DFT results

r²SCAN+rVV10 gives bis(cyclopentadienyl)ruthenium adsorbed on a full inhibitor layer of butanethiol (bound by BuSH → C4H9S* + ½ H2; 6.1 per nm²), less one molecule per cell, on clean (111) surface of copper (cell footprint 1.48 nm²) (remark: not checked against measurements) an energy change on adsorption of the intact molecule (negative if bound) of -0.50 eV. scalar-relativistic r²SCAN predicts that the Ar + I system (two neutral atoms in free space) (in the lowest electronic state located) has an energy of the highest occupied orbital at an internuclear distance of 3.25 Å of -6.88 eV and an energy of the highest occupied orbital at an internuclear distance of 3.5 Å of -6.93 eV.